First-principles data

| crystal | theory | remark | ΔrE for separately adsorbed species [eV] |
|---|---|---|---|
| surface reaction Al(CH3)_ad → Al_ad + CH3_ad on Ni(111) | rev-vdW-DF2 | this method puts whole depositions too far uphill | 0.59 |
| N–O bond scission in NO* to give N* and O* on Al-terminated γ-TiAl(110) | RPBE//rev-vdW-DF2 | not checked against measurements | -3.45 |